Simulation summary

We ran HSE06 on a (11-20)-oriented surface of PbMn$_{2}$O$_{6}$ (lead manganese oxide) (space group P-31m) (film thickness 9.8 Å) (remark: not the ground state) and found that its calculated band-gap energy is 0.00 eV.
We ran HSE06 on a (1 0 0)-oriented surface of CoNi$_{2}$Au$_{3}$Sn$_{6}$ intermetallic (space group C2/m) (film thickness 6.3 Å) and found that its calculated band-gap energy is 0.00 eV.
We ran v2-sregTM on a (1 1 0)-oriented surface of Ba$_{2}$Au intermetallic (space group Fd-3m) (film thickness 11.6 Å) and found that its calculated band-gap energy is 0.00 eV.
We ran r2SCAN+SOC on InBiTe2 (space group R3m) (remark: doubtful: the gap is so narrow that the bands may be crossed or inverted) and found that its calculated band-gap energy is 0.04 eV.